Computed values

We ran ωB97M-V//ωB97X-D3(BJ) on the gas-phase dissociation Pd(allyl)H⁻ → Pd(allyl) + H⁻ (remark: not checked against measurements) and found that its dissociation energy at 0 K is 2.80 eV. When the reaction Ti(cyclo[CCHCHCHCH])(Cp)* → Ti(Cp)* + cyclo[CCHCHCHCH]* on Si-terminated C54-TiSi2(111) is calculated with rev-vdW-DF2 (remark: this method puts whole depositions too far uphill; the surface itself rearranges), the reaction energy (each species adsorbed separately) is -0.10 eV. When one CH4 molecule on free-standing monolayer h-BN with a triangular nine-atom hole (six B and three N) whose 9 rim atoms each carry one H is calculated with transition-state theory on HSE06-D3(BJ) on r²SCAN+rVV10 geometries (remark: not checked against measurements; rough, by a factor of ten or more; no tunnelling), the log10 of the rate of crossing the barrier through the sheet in s⁻¹ (per opening, from the gas at 1 bar, 25 °C) is 4.4 and the log10 of the rate of crossing the barrier through the sheet in s⁻¹ (per opening, from the gas at 1 bar, 400 °C) is 5.8. When the gas-phase dissociation MoOCl(NEtMe)⁺ → MoO(NEtMe)⁺ + Cl is calculated with ωB97M-V//ωB97X-D3(BJ) (remark: not checked against measurements), the dissociation energy at 0 K is 4.09 eV. When AlH3(NMe3) adsorbed on Ir(111), with a quarter layer of O in fcc hollows (2×2) (coverage 0.98 per nm², intact) is calculated with r²SCAN+rVV10 (remark: not checked against measurements; at best metastable, as a reacted form is lower in r2SCAN+rVV10), the adsorption energy (negative if bound) is -0.59 eV. We ran r2SCAN on an O vacancy holding one H in amorphous In-Ga-Zn oxide (In:Ga:Zn = 4:2:3) (charge -1, with H bonded to Zn at 1.70 Å, In at 1.98 Å, In at 2.28 Å, and 2.34 Å from the nearest O) (remark: a learned potential made the glass; this method's wavenumbers just missed their lab check) and found that its highest harmonic wavenumber of H is 1533 cm-1 and its Bader charge of H is -0.49 e. We ran PBEsol on the band of the umbrella of CH3 bonded to Si (6 modes per cell) on amorphous SiO2 with 4.1 Si-CH3 per nm² (1.5 nm² cell) (remark: not checked against measurements; one small patch, and a learned potential made the glass) and found that its infrared intensity (per cell, field normal to the surface) is 63 km/mol. We ran r2SCAN on an In atom (bonded to 6 O; 3.94 Å from the defect) at an O vacancy (charge +2; the missing O was bonded to 2 Ga and 1 Zn; nearest metals Ga at 2.1 Å, Ga at 2.7 Å, Zn at 2.7 Å, Ga at 3.4 Å and Zn at 3.9 Å) in amorphous InGaZnO$_4$ quenched at 270 K/ps (remark: such values missed their lab check, which had only other elements; a learned potential made the glass) and found that its quadrupole coupling C_Q of ¹¹⁵In is 244 MHz and its field-gradient asymmetry η is 0.62.